We ran ωB97M-V//ωB97X-D3(BJ) on the gas-phase protolysis SiHClI2 + HCl → SiCl2I2 + H2 (remark: this method missed its lab check on activation energies) and found that its enthalpy barrier at 298 K with respect to the free reactants on the singlet potential energy surface is 172.3 kJ mol⁻¹.
We ran ωB97M-V//ωB97X-D3(BJ) on the protonolysis reaction Ta(CH₃O)₂Br₃(g) + CH₃OH(g) → Ta(CH₃O)₃Br₂(g) + HBr(g) (remark: this method missed its lab check on activation energies) and found that its enthalpy barrier at 298 K with respect to the free reactants on the singlet potential energy surface is -8.2 kJ mol⁻¹.